DFT results

beta-SiC, substitutional Zr on the Si site (ZrSi), neutral / DFT-PBEsol (remark: from a small supercell, whose images affect the defect strongly) / distance from Zr to C (the 4 nearest C): 2.10 Å / stretching force constant between Zr and C (the 4 nearest C): 13.9 eV/Å²